First-principles data

* NO* + * → N* + O* on Ir(211), with * a surface site: rev-vdW-DF2 (remark: this method missed its lab check; a much lower path may exist; no saddle was found on the path) energy of the proposed path's top above the adsorbed reactant 1.07 eV